* gaseous Co(iPr-amd), name: (N,N'-diisopropylacetamidinato)cobalt: ωB97M-V//ωB97X-D3(BJ) (remark: not checked against measurements) vertical ionization energy 6.09 eV, IE_ad 5.85 eV, vertical EA 0.25 eV
* HCN* → CH* + N* on Rh(111) precovered with 2.0 CN/nm², 1.01 nm² cell: harmonic transition-state theory on RPBE//rev-vdW-DF2 log10 of the forward rate constant in s⁻¹ at 200 °C 3.7, log10 of the forward rate constant in s⁻¹ at 300 °C 5.3, log10 of the forward rate constant in s⁻¹ at 400 °C 6.5, lg(k_rev/s⁻¹) at 300 °C, site-normalised, unit coverages 0.1
* anti-NiAs-type niobium mononitride, r2SCAN structure: r²SCAN + Boltzmann transport with a constant mean free path (remark: this method missed its lab check; a component's sign depends on the scattering that is assumed) low-field ordinary Hall constant at 295 K for a field applied along the a direction (positive if hole-like) 5.51 ×10⁻¹⁰ m³/C, low-field ordinary Hall coeff. (295 K, B ∥ c, n-type negative) 3.54 ×10⁻¹⁰ m³/C, ordinary Hall effect (OHE) coefficient averaged over orientations at 295 K (weak field, negative for electrons) 4.86 ×10⁻¹⁰ m³/C
* zincblende Al0.75Sc0.25N with 4.17% Y cation substitution, stress-free, one quasi-random Al34Sc12Y2N48 cell: PBEsol (remark: not checked against measurements) ΔE relative to wurtzite 107.2 meV per formula unit
* near-interface Si dangling bond with three O neighbours in SiO2/Si(001) (model 3), 3.6 Å into the amorphous SiO2 from interface 2, Fermi level at the VBM of Si, against H2 molecules: r²SCAN (remark: one site in one model; a lower electronic state wasn't relaxed; not checked against measurements) ΔEf (q = -1) from the H-terminated site 3.34 eV
* rutile titania, interstitial hydrogen (H_i), charge 0, spin 1/2, about C1 symmetry, nucleus: Ti with 6 O at 1.88 to 2.02 Å, 2.83 Å from the atom with the most spin: DD-PBE0 on HSE06 geometries net unpaired spin inside the atomic Voronoi polyhedron 0.160 electrons
* a-GaZnO (Ga:Zn = 1:2), O atom (of a hydroxyl; neighbours Ga at 1.92 Å (which has 4 O), Zn at 1.98 Å (4 O); H at 0.969 Å; 0.97 Å from the defect) at interstitial H (charge -1; as a hydroxyl; nearest metals Ga at 2.3 Å, Zn at 2.4 Å, Ga at 2.7 Å, Ga at 2.8 Å and Zn at 2.9 Å): HSE06 on r²SCAN geometries (remark: such values missed their lab check; a learned potential made the glass; metals trap two of the electrons, and in HSE06 such forms are almost never as stable as charge +1) ¹⁷O quadrupolar coupling constant C_Q -6.41 MHz, quadrupolar asymmetry parameter ηQ 0.64
* amorphous InGaZnO4 quenched at 270 K/ps, O atom (neighbours Ga at 1.82 Å (which has 4 O), In at 2.03 Å (4 O), Zn at 2.18 Å (3 O); 1.95 Å from the defect) at an O vacancy holding one H (charge 0; as H on metal; the missing O was bonded to 1 In, 1 Ga and 1 Zn; nearest metals Zn at 1.4 Å, Ga at 2.0 Å, In at 3.0 Å, In at 3.2 Å and Ga at 3.3 Å): r²SCAN (remark: a learned potential made the glass; it may ionize in a larger cell; this form is never the stable one in HSE06) s-projected atomic spin population (PAW sphere) 0.006 electrons, atomic p spin population (PAW sphere) 0.095 electrons
* Si(111) with one H on each top Si atom, etch step (*Si)SiH2(OH) → *Si(OH) + SiH2(g) (SiH2 leaving), 1.15 nm² cell: RPBE//r²SCAN+rVV10 (remark: r2SCAN+rVV10 missed its lab check on barriers; a structure isn't fully relaxed; the products lie above the transition state; the saddle covers only part of the step) overall barrier including desorption (largest rise from any state to a later one) 2.50 eV
* formation of [Sr(C2H3O2)(H2O)8]⁺ from [Sr(H2O)9]²⁺ and C2H3O2⁻ with release of H2O in aqueous solution, ligand, in any protonation state: acetate: ωB97M-V/C-PCM//B3LYP-D4 with no outer waters (remark: the same calculation in ωB97M-V/SMD missed its lab check) log10 of the complex formation constant at 25 °C 6.1
* the gas-phase protolysis Pt(MeCp)(CH3)3 + HN(CH3)2 → Pt(N(CH3)2)(MeCp)(CH3)2 + CH4: transition-state theory with Eckart tunneling on ωB97M-V//ωB97X-D3(BJ) (remark: this method missed its lab check on rates) log₁₀ reaction probability per collision (100 °C, high-pressure limit) -32.1, log₁₀ reaction probability per collision (200 °C, high-pressure limit) -26.8, log₁₀ reaction probability per collision (300 °C, high-pressure limit) -23.2, log₁₀ reaction probability per collision (400 °C, high-pressure limit) -20.6
* Ir(acac)(CO)2 adsorbed on Ir(111) precovered with 6.2 CH3 per nm², 1.61 nm² cell, acac: acetylacetonate: r²SCAN+rVV10//rev-vdW-DF2 (remark: a rough estimate, and no saddle; the path's top lies elsewhere) energy barrier for the molecule to penetrate the adlayer, relative to the gas phase 0.01 eV
* a-InGaO (In:Ga = 1:5), Ga atom (bonded to 5 O; 3.88 Å from the defect) at an O vacancy holding one H (charge +1; as H on metal; the missing O was bonded to 3 Ga; nearest metals Ga at 2.0 Å, Ga at 2.2 Å, Ga at 2.7 Å, Ga at 3.0 Å and Ga at 3.3 Å): r²SCAN (remark: not checked against measurements; a learned potential made the glass; includes a lasting rearrangement of the glass; without the cell's charged background, about 0.2 eV higher per unit of positive charge; with the core hole its sign may differ) ΔEB(Ga 1s, initial state) with respect to the pristine-film Ga average 0.73 eV, initial-state gallium 1s core-electron binding energy minus that of the same atom without the defect 0.55 eV
* Mo/o-Hf0.5Zr0.5O2/Mo stack in short circuit ((001)-oriented Pca2_1 film, (110)-oriented metal), 8 cation planes thick, ordered alloy, at -2% biaxial strain, bcc Mo strained to fit the film, abrupt single-domain model, polarization counted from cubic fluorite: r²SCAN+rVV10 (remark: the same calculation in HSE06 missed its lab check) n-type SBH (polarization away from the interface) 1.89 eV, electron Schottky barrier height with polarization pointing toward the interface 1.97 eV, p-type Schottky barrier with polarisation pointing away from the interface 2.73 eV, hole barrier Φh at the interface with positive bound polarization charge 2.65 eV
* Co at the Rh(111)/TiN(111) coincidence interface with N-terminated TiN, one solute atom per 1.00 nm², matched at 16:13 surface cells, rotated by 13.9°, TiN strained by -0.4% and -0.4%: r²SCAN (remark: not checked against measurements; an idealized interface, with no sites tried inside the TiN; the host has moments that may be an artifact) free-surface segregation energy of a solute from a substitutional site in bulk Rh to the TiN fracture surface (negative if bound) -0.78 eV
* Co-doped polar orthorhombic ZrO2 (Pca2₁) with Co on 6.25% of cation sites and charge-compensating vacancies on 3.12% of O sites, stress-free, one quasi-random Zr30Co2O62 cell, single domain, axis 1 the long one and 3 along the polarization as counted from fluorite: PBEsol (remark: not checked against measurements) C44 69 GPa, C55 65 GPa, C66 98 GPa
* the gas-phase reaction HfMe4 + H2O → HfMe3(OH) + CH4: transition-state theory on ωB97M(2)//PBE0-D3(BJ) (remark: not checked against measurements; a structure keeps a stray imaginary mode; the reactants first form a complex; the barrier from the reactants' complex may be much higher) log10 of the pseudo-first-order rate coefficient (s⁻¹) at 200 °C under 100 Pa of the co-reactant 3.6, log10 of the pseudo-first-order rate coefficient (s⁻¹) at 300 °C under 100 Pa of the co-reactant 3.5, log10 of the pseudo-first-order rate coefficient (s⁻¹) at 400 °C under 100 Pa of the co-reactant 3.5
* gaseous AlH(OH2), name: aquahydridoaluminium: ωB97M-V//ωB97X-D3(BJ) (remark: a structure keeps a stray imaginary mode) lowest-energy spin multiplicity 1
* β-Si3N4 (0001) facet functionalized with NH2 at 6.0/nm² and NH at 6.0/nm², N atom (in C7H14HfN3; bonded to 2 H, N and Hf; donating an H bond to N) of the adsorbed product of the step N-Hf(C5H5)(NMe2)2* + N2H4 → N-Hf(C5H5)(NMe2)(NHNH2)* + HNMe2 (earlier: HfCp(NMe2)3 binds at N-H and loses NMe2 as HNMe2), coverage 0.67 per nm²: HSE06 ΔSCF on r²SCAN+rVV10 geometries (remark: not checked against measurements; the product may have lower forms) N 1s XPS chemical shift referenced to the N atom bonded to N and 2 H in the free N2H4 molecule -1.31 eV
* clean Pt(111), dichlorobis(cyclopentadienyl)hafnium adsorbed, 1.07 nm² cell: RPBE//r²SCAN+rVV10 (remark: not checked against measurements; a lower, reacted state exists; its electronic state is in doubt) non-dissociative adsorption energy (negative if bound) 1.05 eV
* LuRh3B2 (P6/mmm, hexagonal): RPBE a-axis length 5.4162 Å, length of lattice vector c 3.1466 Å
* trigonal tellurium, interstitial ruthenium (Ru_i): r²SCAN+rVV10 (remark: the spin is unsure; a lower state may be missing) unpaired-electron count n_unp at a net charge of +2 0.0, unpaired-electron count n_unp at a net charge of +1 1, unpaired-electron count n_unp at a net charge of -1 1, local magnetic moment on the Ru atom in charge state +1, within its PAW sphere 0.32 μB, local magnetic moment on the Ru atom in charge state -1, within its PAW sphere 0.50 μB
* alpha-titanium, diffusion of titanium-site germanium via titanium vacancies, path: the lowest for long-range travel within one plane: PBEsol (remark: a rival form or path lies close; this method missed its lab check) migration barrier at a hydrostatic volumetric strain of -1.5% 0.943 eV, migration barrier at a hydrostatic volumetric strain of +1.5% 0.879 eV, activation energy for migration under -2% biaxial strain in the (001) plane 1.060 eV, activation energy for migration under +2% biaxial strain in the (001) plane 0.749 eV, activation energy for migration in the most favorable orientation, uniaxially stressed along [100] to -1% strain 0.874 eV, activation energy for migration in the most favorable orientation, uniaxially stressed along [100] to +1% strain 0.881 eV
* otherwise H-covered 4H-SiC(000-1) with bilayer steps, reaction SiH2Cl* + H* → SiH2* + HCl(g) (elimination from an adsorbed fragment; the group's Cl leaves with the other site's H, and its Si atom bonds to that site) at two neighbouring atoms of a step's edge (Si-SiH2Cl and Si-H), 2.62 nm² cell: rev-vdW-DF2//r²SCAN+rVV10 (remark: not checked against measurements) energy of reaction to the separated products 2.26 eV, ΔEr to the adsorbed product state, prior to desorption 2.00 eV, E_des (product) 0.26 eV
* Pd/Si-terminated Fe2P-type Pd2Si(0001) with a flat, clean surface, cut with its top layer 1.75 Å above the next (Pd/Si) layer, termination variant 1, 145 Å² surface cell: r²SCAN + Boltzmann transport (remark: this method missed its lab check on pure metals) complement of the specularity parameter, 1 - p (0 for specular scattering) 0.061, dρ/d(1/t) per surface in the thick-film limit 3.04 μΩ cm nm, drift-momentum loss fraction 1 − p on electron scattering, as calculated before relaxation (specular = 0) 0.104, resistivity increase due to surface scattering times film thickness, per surface, for thick films with specularity set to zero 49.87 μΩ cm nm
* aqueous-phase oxidation of SiH(OH)2-GeH3 (a cluster representing SiGe) at the Si-Ge bond by the HO2⁻ ion, 3 further explicit waters, etchant at 1 mol/L, an alternative to the lowest path found, multistep oxidation: ωB97M-V/C-PCM//B3LYP-D4 (remark: this method missed its lab check; ωB97M-V's barriers for Ge and SiGe are far above those from measured etch rates) Gibbs energy of activation at 25 °C taken as the largest increase from the reactants or any preceding minimum 46.0 kJ/mol
* OH⁻-induced splitting of the Si–N bond of the water-solvated silicon nitride cluster Si(NHSiH3)3-NH2, 3 further explicit waters, etchant at 1 mol/L, associative path: PBE0-D3(BJ)/SMD//B3LYP-D4 (remark: this method missed its lab check; ωB97M-V's Si-N barriers are far below those from measured etch rates) Gibbs energy of activation at 25 °C taken as the largest increase from the reactants or any preceding minimum 57.7 kJ/mol, per-bond log10 TST rate (rate in s⁻¹) for 1 M etchant at T = 25 °C 2.7
* Cr single atom on free-standing 1L 1T-PtSe2 with one V_Pt: rev-vdW-DF2 on r²SCAN+rVV10 geometries (remark: the same calculation in r2SCAN+rVV10 missed its lab check; may not be converged; the atom pulls one of the sheet's from its place; a much deeper state that heals the lattice may be missing) E_ads at the most favorable site, referenced to the isolated atom, positive for binding 6.90 eV, relative energy of the deepest site (zero: adatom on pristine sheet) -5.27 eV
* monolayer MoS2, after replacing 11.5 S per nm² by F, 1.40 nm² cell: r²SCAN+rVV10 (remark: from a provisional projection) average F–Mo ICOHP of added F bonded to 3 Mo -1.88 eV, ⟨ICOBI⟩(F–Mo), added F, CN_Mo = 3 0.22
* decomposition TiI* ⟶ Ti* + I* over N/Ti-terminated TiN(100): r²SCAN+rVV10//rev-vdW-DF2 (remark: this method puts whole depositions too far uphill) ΔEr (each adsorbed species calculated separately) 1.15 eV
* monoclinic hafnia, sulfur–hydrogen defect pair (S_O–H_i), charge +3, at a 3-fold site of O, C1 symmetry, local vibrational mode: the highest of 2, mainly a stretch of O-H: PBEsol at r²SCAN's lattice harmonic frequency ω 3260 cm⁻¹
* Ge in place of one Pd atom 2.3 Å below the Pd(111) surface: rev-vdW-DF2 (remark: this method missed its lab check on pure metals) reaction energy ΔE for host + Ge(s) → Ge-substituted host + Pd(s) -1.73 eV, E_seg (vs. equivalent site 4.5 Å deep, negative when this site is preferred) -0.06 eV